First-principles data

Task: estimate the r2SCAN+rVV10 result for NaTaO3 (perovskite) ((110) film at -2% biaxial strain, space group Pnma) (remark: not checked against measurements).
Answer: ECN of Ta 6, maximum displacement of tantalum atoms from their ideal sites 0.00 Å and maximum displacement of oxygen atoms from their ideal sites 0.49 Å

Q: What does r2SCAN+rVV10 give for non-polar orthorhombic (Pbcn) Hf0.5Zr0.5O2 with Y on 6.25% of the cation sites and Ta on 6.25% of the cation sites (clamped to the polar phase's (001) plane at -2% biaxial strain, in its own lowest orientation, one quasi-random Hf14Zr14Y2Ta2O64 cell)?
A: The effective coordination number (ECN) of Ta is 5.6, the mean bond distance of Ta to its bonded neighbours is 1.981 Å, the effective coordination number (ECN) of O is 2.8 and the mean bond distance of O to its bonded neighbours is 2.078 Å.

Q: What does r2SCAN+rVV10 give for tetragonal P42/nmc Hf0.5Zr0.5O2 with Ca and Ta substituting 3.12% and 6.25% of the cations, respectively (stress-free, one quasi-random Zr15Hf14Ta2CaO64 cell) (remark: the tetragonal cell is distorted, and is tetragonal only on average)?
A: The effective coordination number (ECN) of Ta is 5.5, the mean bond distance of Ta to its bonded neighbours is 1.972 Å, the effective coordination number (ECN) of Hf is 6.7, the mean bond distance of Hf to its bonded neighbours is 2.135 Å, the effective coordination number (ECN) of Zr is 6.9 and the mean bond distance of Zr to its bonded neighbours is 2.158 Å.